Simulation summary

| crystal | case | theory | remark | ideal coercive field from the steepest point of the switching energy profile, forward [MV/cm] | intrinsic coercive field for backward switching, from the steepest slope of the energy path [MV/cm] |
|---|---|---|---|---|---|
| polar orthorhombic (Pca21) ZrO2 with Be on 6.25% of the cation sites and compensating vacancies on 3.12% of the O sites | zero stress, one Zr30Be2O62 SQS supercell, coherent switching, oxygen moving across the cation planes, Pbcm pathway | DFT (PBEsol) | the same calculation in r2SCAN+rVV10 missed its lab check; real films switch at far lower fields | 16.1 | 20.8 |
| ZrO2 (polar orthorhombic, Pca2_1) co-doped with Gd on 12.5% and Si on 6.25% of cation sites, with charge-compensating vacancies on 3.12% of the O sublattice | zero stress, one Zr26Gd4Si2O62 SQS supercell, coherent switching, oxygen moving across the cation planes, Pbcm pathway | r²SCAN+rVV10 | this method missed its lab check; the polar phase is strongly distorted; real films switch at far lower fields | 17.4 | 25.5 |
| La-doped wurtzite Al0.75Sc0.25N with La on 16.7% of cation sites | (0001) thin film, in-plane biaxial strain +3%, one Al28Sc12La8N48 quasirandom supercell, homogeneous ferroelectric switching along the path through the planar h-BN-like configuration | DFT-LDA | the same calculation in r2SCAN+rVV10 missed its lab check; real films switch at far lower fields | 15.9 | 18.9 |
| polar orthorhombic (Pca21) HfO2 with Sr on 3.12% of the cation sites and compensating vacancies on 1.56% of the O sites | (111) thin film, in-plane biaxial strain +1%, one Hf31SrO63 quasirandom supercell, homogeneous ferroelectric switching with the path passing through the tetragonal polymorph | r2SCAN meta-GGA | the same calculation in r2SCAN+rVV10 missed its lab check; the tetragonal structure is distorted; real films switch at far lower fields | 16.3 | 7.9 |
| polar orthorhombic (Pca21) ZrO2 with Sr on 3.12% of the cation sites and compensating vacancies on 1.56% of the O sites | (001) epitaxial film, biaxial strain of 0%, alloy modelled by one Zr31SrO63 SQS, spatially uniform switching where the spacer layers turn polar and the polar layers turn into spacers | DFT-LDA | the same calculation in r2SCAN+rVV10 missed its lab check; real films switch at far lower fields | 8.2 | 6.8 |
| In-doped wurtzite Al0.83Sc0.17N with In on 16.7% of cation sites | unstressed, one Al32Sc8In8N48 SQS, uniform polarity inversion across the flat-layer hexagonal state | r²SCAN+rVV10 | this method missed its lab check; real films switch at far lower fields | 25.8 | 26.2 |
| polar orthorhombic (Pca21) ZrO2 with Sc on 6.25% of the cation sites and compensating vacancies on 1.56% of the O sites | (001) epitaxial film, biaxial strain of -2%, alloy modelled by one Zr30Sc2O63 SQS, spatially uniform switching where the spacer layers turn polar and the polar layers turn into spacers | DFT-LDA | the same calculation in r2SCAN+rVV10 missed its lab check; real films switch at far lower fields | 11.3 | 9.5 |
| HfO2 in space group Pca2₁ (No. 29) | (001) thin film, 0% biaxial misfit strain, collective polarization reversal with O²⁻ moving across the cation layers, via space group Pbcm | r²SCAN+rVV10 | this method missed its lab check; real films switch at far lower fields | 17.7 | 17.7 |
| polar orthorhombic (space group No. 29) ZrO2 with Ge on 3.12% of cation sites and uncompensated V_O on 1.56% of the O sublattice | zero stress, one Zr31GeO63 SQS supercell, coherent switching, oxygen moving across the cation planes, Pbcm pathway | r²SCAN+rVV10 | this method missed its lab check; real films switch at far lower fields | 12.8 | 12.8 |
| wurtzite GaN with Mg on 8.33% of the cation sites and Hf on 8.33% of the cation sites | stress-free, one quasi-random Ga40Mg4Hf4N48 cell, uniform polarization reversal through the layered hexagonal structure | r2SCAN meta-GGA | the same calculation in r2SCAN+rVV10 missed its lab check; real films switch at far lower fields | 31.6 | 29.9 |
| wurtzite AlN with Nd on 8.33% of the cation sites | stress-free, one quasi-random Al44Nd4N48 cell, uniform polarization reversal through the layered hexagonal structure | DFT (PBEsol) | the same calculation in r2SCAN+rVV10 missed its lab check; real films switch at far lower fields | 27.0 | 26.8 |
| Gd- and Ta-codoped o-Hf0.5Zr0.5O2 (Pca2₁), Gd at 3.12% and Ta at 3.12% of the cation sublattice | zero stress, one Hf15Zr15GdTaO64 SQS supercell, coherent switching path through the t-phase | DFT (PBEsol) | the same calculation in r2SCAN+rVV10 missed its lab check; real films switch at far lower fields | 13.2 | 13.2 |
| In-doped wurtzite Al0.83Sc0.17N with In on 8.33% of cation sites | unstressed, one Al36Sc8In4N48 SQS, uniform polarity inversion across the flat-layer hexagonal state | r²SCAN+rVV10 | this method missed its lab check; real films switch at far lower fields | 23.8 | 24.0 |
| polar orthorhombic (Pca21) Hf0.5Zr0.5O2 with Sb on 6.25% of the cation sites and compensating vacancies on 1.56% of the O sites | zero stress, one Hf15Zr15Sb2O63 SQS supercell, coherent switching, oxygen moving across the cation planes, Pbcm pathway | DFT-LDA | the same calculation in r2SCAN+rVV10 missed its lab check; real films switch at far lower fields | 15.1 | 16.1 |
| cation–anion codoped Pca2₁ HfO2 (La on 6.25% of cation sites, F on 3.12% of anion sites) | stress-free boundary conditions, one quasirandom Hf30La2O62F2 simulation cell, whole-cell polarization switching that swaps polar and spacer layers | DFT (PBEsol) | the same calculation in r2SCAN+rVV10 missed its lab check; real films switch at far lower fields | 13.7 | 9.1 |
| polar orthorhombic (Pca21) Hf0.5Zr0.5O2 with Y on 6.25% of the cation sites, Ga on 6.25% of the cation sites and compensating vacancies on 3.12% of the O sites | stress-free, one quasi-random Hf14Zr14Y2Ga2O62 cell, uniform polarization reversal with oxygen crossing the cation planes, through Pbcm | r²SCAN+rVV10 | this method missed its lab check; real films switch at far lower fields | 18.0 | 10.2 |
| Te-alloyed polar Pca2₁ Hf0.5Zr0.5O2 with Te on 12.5% of cation sites | stress-free boundary conditions, one quasirandom Hf14Zr14Te4O64 simulation cell, whole-cell polarization switching that swaps polar and spacer layers | r2SCAN meta-GGA | the same calculation in r2SCAN+rVV10 missed its lab check; another path to the same state is lower; real films switch at far lower fields | 14.5 | 13.0 |
| Ti-alloyed polar Pca2₁ ZrO2 with Ti on 9.38% of cation sites | zero stress, one Zr29Ti3O64 SQS supercell, coherent switching, oxygen moving across the cation planes, Pbcm pathway | DFT (PBEsol) | the same calculation in r2SCAN+rVV10 missed its lab check; real films switch at far lower fields | 12.6 | 12.8 |
| Ce-alloyed polar Pca2₁ HfO2 with Ce on 6.25% of cation sites | (111) epitaxial film, biaxial strain of -1%, alloy modelled by one Hf30Ce2O64 SQS, spatially uniform switching where the spacer layers turn polar and the polar layers turn into spacers | DFT (PBEsol) | the same calculation in r2SCAN+rVV10 missed its lab check; another path to the same state is lower; real films switch at far lower fields | 13.5 | 13.5 |
| wurtzite Al0.75Sc0.25N with La on 2.08% of the cation sites | stress-free, one quasi-random Al35Sc12LaN48 cell, uniform polarization reversal through the layered hexagonal structure | DFT-LDA | the same calculation in r2SCAN+rVV10 missed its lab check; real films switch at far lower fields | 14.7 | 13.7 |
| wurtzite AlN with 12.5% Mg and 12.5% Hf on the cation sublattice | unstressed, one Al36Mg6Hf6N48 SQS, uniform polarity inversion across the flat-layer hexagonal state | r²SCAN+rVV10 | this method missed its lab check; real films switch at far lower fields | 16.7 | 16.9 |
| Al- and Ta-codoped o-ZrO2 (Pca2₁), Al at 6.25% and Ta at 6.25% of the cation sublattice | zero stress, one Zr28Al2Ta2O64 SQS supercell, coherent switching, oxygen moving across the cation planes, Pbcm pathway | r²SCAN+rVV10 | this method missed its lab check; real films switch at far lower fields | 14.0 | 15.0 |
| wurtzite AlN with compensating vacancies on 4.17% of the cation sites and compensating vacancies on 4.17% of the N sites | stress-free, Al46N46 cell, uniform polarization reversal through the layered hexagonal structure | DFT-LDA | the same calculation in r2SCAN+rVV10 missed its lab check; real films switch at far lower fields | 22.8 | 22.8 |
| polar orthorhombic (Pca21) Hf0.5Zr0.5O2 with Ca on 3.12% of the cation sites and compensating vacancies on 1.56% of the O sites | (001) film at +3% biaxial strain, one quasi-random Zr16Hf15CaO63 cell, uniform polarization reversal with the polar and spacer layers swapping roles | DFT-LDA | the same calculation in r2SCAN+rVV10 missed its lab check; real films switch at far lower fields | 27.2 | 23.3 |
| Lu- and Ta-codoped o-Hf0.5Zr0.5O2 (Pca2₁), Lu at 3.12% and Ta at 3.12% of the cation sublattice | zero stress, one Hf15Zr15LuTaO64 SQS supercell, coherent switching, oxygen moving across the cation planes, Pbcm pathway | DFT-LDA | the same calculation in r2SCAN+rVV10 missed its lab check; real films switch at far lower fields | 17.7 | 18.4 |
| Be-doped wurtzite ZnO with Be on 33.3% of cation sites | unstressed, one Zn32Be16O48 SQS, uniform polarity inversion across the flat-layer hexagonal state | r²SCAN+rVV10 | this method missed its lab check; real films switch at far lower fields | 27.8 | 28.5 |
| wurtzite AlN with 8.33% Zn and 8.33% Si on the cation sublattice | (0001) thin film, in-plane biaxial strain -2%, one Al40Zn4Si4N48 quasirandom supercell, homogeneous ferroelectric switching along the path through the planar h-BN-like configuration | DFT (PBEsol) | the same calculation in r2SCAN+rVV10 missed its lab check; real films switch at far lower fields | 45.1 | 45.2 |
| La- and W-codoped o-HfO2 (Pca2₁), La at 6.25% and W at 3.12% of the cation sublattice | stress-free boundary conditions, one quasirandom Hf29La2WO64 simulation cell, whole-cell polarization switching that swaps polar and spacer layers | r²SCAN+rVV10 | this method missed its lab check; another path to the same state is lower; real films switch at far lower fields | 11.7 | 12.6 |
| Ti-alloyed polar Pca2₁ Hf0.5Zr0.5O2 with Ti on 6.25% of cation sites | (111) epitaxial film, biaxial strain of 0%, alloy modelled by one Hf15Zr15Ti2O64 SQS, spatially uniform switching by oxygen transit through the metal planes, via Pbcm | r²SCAN+rVV10 | this method missed its lab check; real films switch at far lower fields | 14.4 | 15.1 |
| Sn-alloyed polar Pca2₁ HfO2 with Sn on 18.8% of cation sites | stress-free boundary conditions, one quasirandom Hf26Sn6O64 simulation cell, whole-cell polarization switching that swaps polar and spacer layers | r²SCAN+rVV10 | this method missed its lab check; real films switch at far lower fields | 13.1 | 14.4 |
| wurtzite Al0.83Sc0.17N with Ga on 16.7% of the cation sites | stress-free, one quasi-random Al32Sc8Ga8N48 cell, uniform polarization reversal through the layered hexagonal structure | r²SCAN+rVV10 | this method missed its lab check; real films switch at far lower fields | 25.4 | 25.2 |
| Sc- and Ta-codoped o-ZrO2 (Pca2₁), Sc at 6.25% and Ta at 6.25% of the cation sublattice | zero stress, one Zr28Sc2Ta2O64 SQS supercell, coherent switching, oxygen moving across the cation planes, Pbcm pathway | DFT-LDA | the same calculation in r2SCAN+rVV10 missed its lab check; real films switch at far lower fields | 14.7 | 14.7 |